DFT-r2SCAN run on Ti2Mo3Al5 (R-3m, rhombohedral) finished: formation enthalpy = -0.12 eV atom⁻¹
DFT-r2SCAN run on Sr3YRuO6 (R-3c, rhombohedral) finished: formation enthalpy = -2.80 eV atom⁻¹
r2SCAN+rVV10 run on MgAuInSe2 (P-3, trigonal) finished: formation enthalpy = -0.79 eV atom⁻¹
DFT-r2SCAN run on Sr2TaP2 (P4_2/mnm, tetragonal) finished: formation enthalpy = -0.89 eV atom⁻¹
DFT-r2SCAN run on Mn3CuPo4 (P4/nmm, tetragonal) finished: formation enthalpy = -0.24 eV atom⁻¹
DFT-r2SCAN run on ZnBe2Si3N6 (Cm, monoclinic) finished: formation enthalpy = -1.20 eV atom⁻¹
DFT-r2SCAN run on Sc4Si3 (Pnma, orthorhombic) finished: formation enthalpy = -0.75 eV atom⁻¹
r2SCAN+rVV10 run on NiTe2 (nickel ditelluride) (Pnnm, orthorhombic) finished: formation enthalpy = -0.18 eV atom⁻¹ [expt.: NiTe2 (P-3m1): formation enthalpy = -21 kcal/mol (298 K)]
revTPSS run on FeSi-type TcSi finished: formation enthalpy = -0.63 eV atom⁻¹
r2SCAN+rVV10 run on HgNbSe3 (P2_1, monoclinic) finished: formation enthalpy = -0.65 eV atom⁻¹
DFT-r2SCAN run on BaAl2Ge (P4mm, tetragonal) finished: formation enthalpy = -0.29 eV atom⁻¹
r2SCAN+rVV10 run on Al6O8(O2) (C2/m, monoclinic) finished: formation enthalpy = -3.09 eV atom⁻¹
r2SCAN+U run on LiNiRuO4 (Imma, orthorhombic) finished: formation enthalpy = -1.46 eV atom⁻¹
r2SCAN+rVV10 run on ZrSnO3 (R-3, rhombohedral) finished: formation enthalpy = -2.70 eV atom⁻¹
DFT-r2SCAN run on YSn4Ta3O13 (P1, triclinic) finished: formation enthalpy = -2.54 eV atom⁻¹
r2SCAN+rVV10 run on Zn2OSe (P4/nmm, tetragonal) finished: formation enthalpy = -0.94 eV atom⁻¹